Simulation summary

Ba2BiNbO6 [R-3] was studied in r2SCANh, of the electrons alone, at long wavelengths, where its birefringence Δn equals 0.017 and its index of refraction equals 2.275.

Within DD-r2SCANH with spin-orbit coupling, Ba2TiO4 [P21/c] is found to have an energy by which the lowest direct gap exceeds the band gap with the DD-r2SCANH functional of 0.15 eV.

Within r2SCAN+rVV10, ZnBaAsH [P4/nmm, #129] is found to have a shear modulus of elasticity of 30 GPa and an elastic modulus of 75 GPa.

Within derived from HSE06 and from r2SCAN's bands fitted to HSE06's (with spin-orbit coupling), Cd2MgO3 [P-3m1, #164] (temperature: 300, bands: hse06, carriers: holes, doping: 19) is found to have a theoretical E_g^SOC of 2.09 eV.

Within HSE06 with independent particles, at long wavelengths, Ti2Fe2O7 [C2/m, #12] is found to have a long-wavelength birefringence in the independent-particle approximation with HSE06 bands of 0.090 and a HSE06 independent-particle refractive index in the long-wavelength limit of 2.07.

Ir7Gd3B2 [R-3m, #166] was studied in time-dependent r2SCAN, where its energy of the dominant peak in the electron energy-loss spectrum from time-dependent DFT equals 34.0 eV.

Within r2SCAN+rVV10, a GaIn3Sb4(310) slab [P-43m, #215] is found to have a surface energy γ of 0.72 J/m^2.

Within Boltzmann equation in r2SCAN+U, with Au's mass set to 63.5, CrAuO4 [P-1, #2] (temperature: 300, mass of: Au, mass: 63.5) (remark: without scattering by spins) is found to have a b-axis κ_L at 300 K (r2SCAN+U, phonon BTE, one element's mass altered) of 12.37 W/mK and a c-axis lattice thermal conductivity at 300 K from the Boltzmann transport equation in r2SCAN+U with the atomic mass of one element modified of 10.86 W/mK.

Within r2SCAN, Nb2ZrZnO8 [C2/c, #15] is found to have a shear modulus of elasticity of 58 GPa and an elastic modulus of 152 GPa.

KZn2(BO3)F2 [R32] was studied in r2SCAN, where its V/N equals 12.9 Å3/atom.

an AlSbO3(0001) slab [R-3, #148] was studied in r2SCAN+rVV10, where its ionisation energy equals 5.39 eV.

Within r2SCAN+rVV10, MgSr2As2 [Ibam, #72] is found to have an E_form of -1.25 eV atom⁻¹.